{"formula": "InGaZnO₄ (amorphous, low density, 5.24 g/cm³)", "case": "In atom (bonded to 6 O; 3.54 Å from the defect) at an O vacancy (charge +2; the missing O was bonded to 1 In, 1 Ga and 1 Zn; nearest metals In at 2.2 Å, Zn at 2.2 Å, Ga at 2.8 Å, Zn at 3.1 Å and In at 3.5 Å)", "xc": "r2SCAN", "remark": "not checked against measurements; a learned potential made the glass; includes a lasting rearrangement of the glass; without the cell's charged background, about 0.2 eV higher per unit of positive charge; with the core hole its sign may differ", "initial-state ΔBE(In 1s) vs. the In mean in the defect-free film [eV]": -0.09, "initial-state ΔBE(In 1s) vs. the same atom without the defect [eV]": 0.14}